{"formula": "SrCu2O3", "sg": "Cmmm", "case": "-2% biaxial strain in the (001) plane", "xc": "RPBE", "average DOS within approximately ±0.2 eV of the Fermi level [states/eV per atom]": 0.323, "strain energy E_s [meV per atom]": 12.57, "average of the two in-plane principal stresses (tension taken as positive) [GPa]": -7.241}
{"formula": "Ni3Sn4", "sg": "#12", "case": "+1.6% (010) biaxial strain, out-of-plane dimension fixed", "xc": "PBEsol", "average DOS within approximately ±0.2 eV of the Fermi level [states/eV per atom]": 0.417, "strain energy E_s [meV per atom]": 6.705, "average of the two in-plane principal stresses (tension taken as positive) [GPa]": 3.854}
{"formula": "gold", "case": "-0.8% (001) biaxial strain", "xc": "PBE", "average DOS within approximately ±0.2 eV of the Fermi level [states/eV per atom]": 0.282, "average v_F [10⁵ m/s]": 13.48}
{"formula": "Ru2CuAl6", "sg": "C2/m", "case": "+1.5% shear strain between [010] and [100]", "xc": "r2SCAN", "average DOS within approximately ±0.2 eV of the Fermi level [states/eV per atom]": 0.190, "strain energy E_s [meV per atom]": 1.339, "τ [GPa]": 2.089}
{"formula": "ScPt", "sg": "#221", "case": "at the lattice parameters of ScAg", "xc": "PBEsol", "remark": "doubtful", "average DOS within approximately ±0.2 eV of the Fermi level [states/eV per atom]": 0.583, "average v_F [10⁵ m/s]": 7.668}
{"formula": "BiTiO3", "sg": "R3m", "xc": "PBEsol", "average DOS within approximately ±0.2 eV of the Fermi level [states/eV per atom]": 0.585}
{"formula": "ordered Ge0.2Si0.8C", "sg": "#160", "xc": "GFN1-xTB (tight binding)", "average DOS within approximately ±0.2 eV of the Fermi level [states/eV per atom]": 0.194}
{"formula": "WAg", "sg": "#51", "xc": "r2SCAN", "average DOS within approximately ±0.2 eV of the Fermi level [states/eV per atom]": 0.657, "average v_F [10⁵ m/s]": 4.609}
{"formula": "η2-AlCu", "case": "+1.5% uniaxial deformation along [001]", "xc": "r2SCAN", "average DOS within approximately ±0.2 eV of the Fermi level [states/eV per atom]": 0.196, "strain energy E_s [meV per atom]": 1.513, "stress along the uniaxial loading direction (positive for tension) [GPa]": 2.511}
{"formula": "Ta3W", "sg": "Cmmm", "xc": "PBE", "average DOS within approximately ±0.2 eV of the Fermi level [states/eV per atom]": 1.081, "average v_F [10⁵ m/s]": 4.842}
{"formula": "Au4NCl", "sg": "#119", "case": "under an applied pressure of 4 GPa", "xc": "LDA", "average DOS within approximately ±0.2 eV of the Fermi level [states/eV per atom]": 0.197}
{"formula": "Y2Re2AlSb", "sg": "#38", "xc": "RPBE", "average DOS within approximately ±0.2 eV of the Fermi level [states/eV per atom]": 0.699}